Computed values

hexagonal HfWN2 (space group P-6), molybdenum atom occupying a tungsten lattice site (MoW) (3-fold site), dopant: Mo, 16.7% / OFR2 / density of states within about 0.4 eV of the Fermi energy: 0.162 states/eV per atom
rhombohedral MgCu5 (10-10) surface (space group R32), 5.2-Å-thick slab / MACE-MPA-0 (machine-learned potential) / surface energy σ: 1.25 J m⁻²